Computed values

crystal & space group & system & functional & density of states within about 0.4 eV of the Fermi level [states/eV per atom] \\
\hline
Ca2HfZrSb4 & P2/m & Se substituting for Sb (next to 3 Ca, 1 Hf and 2 Zr), 1 in 16 & r2SCAN+SOC & 0.246 \\
YPd$_{6}$Sb$_{4}$ & P$\bar{6}$m2, No. 187 & - & GGA-PBEsol & 0.441 \\